We ran WC on ordered Cs2PbCl2I1.5Br0.5 (Amm2) (remark: doubtful: it includes the strain energy of another functional's geometry) and found that its ΔE_mix vs. I4/mmm Cs2PbCl2Br2 and I4/mmm Cs2PbCl2I2 is 1.309 meV per atom.

When Cs2PbCl2IBr (Fmm2) is calculated with BEEF-vdW, the ΔE_mix vs. I4/mmm Cs2PbCl2Br2 and I4/mmm Cs2PbCl2I2 is 2.046 meV per atom.

When Cs4Pb2Cl4IBr3 (Amm2) is calculated with DFT-LDA (remark: doubtful: it includes the strain energy of another functional's geometry), the ΔE_mix vs. I4/mmm Cs2PbCl2Br2 and I4/mmm Cs2PbCl2I2 is 2.139 meV per atom.